1. InScY₂N₄ (No. 166), (112̄0)-oriented surface, d_slab = 8.4 Å: GGA-PBEsol mean NN distance 2.218 Å, slab thickness between the outermost nuclei 6.693 Å, shortest interatomic distance 2.133 Å
2. FeCo (No. 65), (010)-oriented surface, d_slab = 8.0 Å: GGA-PBEsol mean NN distance 2.376 Å, slab thickness between the outermost nuclei 6.079 Å, shortest interatomic distance 2.339 Å
3. Cu3Sn (P63/mmc), (0001) surface, 4.3 Å film: GGA-PBE mean NN distance 2.626 Å, slab thickness between the outermost nuclei 2.498 Å, shortest interatomic distance 2.565 Å
4. rocksalt YSb (No. 225), (110)-oriented surface, d_slab = 13.0 Å: GGA-PBEsol mean NN distance 3.015 Å, slab thickness between the outermost nuclei 11.18 Å, shortest interatomic distance 2.937 Å
5. HgSe (P3221), (10-10) surface, 4.9 Å film: GGA-PBE mean NN distance 2.658 Å, slab thickness between the outermost nuclei 4.609 Å, shortest interatomic distance 2.417 Å
6. Si, (001) film, t ≈ 10 Å, outermost Si atoms replaced with Pb: GGA-PBEsol mean NN distance 2.489 Å, geometric thickness (center to center of the outermost atoms) 10.67 Å, distance from a substituted site to the nearest host atom in the film 2.775 Å
7. SnGaTe₂ (No. 123), (110)-oriented surface, d_slab = 15.2 Å: r²SCAN mean NN distance 2.991 Å, slab thickness between the outermost nuclei 12.69 Å, shortest interatomic distance 2.835 Å
8. WZrC₂ (No. 187), (112̄0)-oriented surface, d_slab = 9.3 Å: GGA-PBEsol mean NN distance 2.134 Å, slab thickness between the outermost nuclei 7.966 Å, shortest interatomic distance 2.023 Å
9. ZrHfN₂ (No. 12), (010)-oriented surface, d_slab = 8.1 Å: GGA-PBE mean NN distance 2.178 Å, slab thickness between the outermost nuclei 6.268 Å, shortest interatomic distance 2.136 Å
10. bcc Cr, (110)-oriented surface, d_slab = 10.1 Å: GGA-PBE (remark: doubtful) mean NN distance 2.407 Å, slab thickness between the outermost nuclei 7.898 Å, shortest interatomic distance 2.392 Å
11. Mo₂WSi₆ (No. 21), (001)-oriented surface, d_slab = 6.6 Å: GGA-PBEsol mean NN distance 2.518 Å, slab thickness between the outermost nuclei 4.463 Å, shortest interatomic distance 2.439 Å
12. Ti₂HfN₂O (No. 107), (110)-oriented surface, d_slab = 4.3 Å: LDA mean NN distance 2.076 Å, slab thickness between the outermost nuclei 2.412 Å, shortest interatomic distance 2.022 Å
13. Na₂Te (No. 225), (111)-oriented surface, d_slab = 8.4 Å: GGA-PBEsol mean NN distance 3.099 Å, slab thickness between the outermost nuclei 5.994 Å, shortest interatomic distance 3.077 Å
14. InN (F-43m), (110) surface, 10.7 Å film: GGA-PBE mean NN distance 2.146 Å, slab thickness between the outermost nuclei 9.037 Å, shortest interatomic distance 2.084 Å
15. α-Fe, (001)-oriented surface, d_slab = 4.2 Å: GGA-PBE mean NN distance 2.453 Å, slab thickness between the outermost nuclei 2.817 Å, shortest interatomic distance 2.453 Å
16. PbBr₂ (No. 156), sheet, 1 layer thick: r²SCAN+rVV10 mean NN distance 3.042 Å, geometric thickness (center to center of the outermost atoms) 3.374 Å, lattice parameter a 4.385 Å